Formula  Symmetry  Functional  Electric field gradient V_zz at P [×10²¹ V/m²]  P-site field-gradient asymmetry parameter
sarcopside-type nickel orthophosphate  P2₁/c  r2SCAN+U  2.80  0.16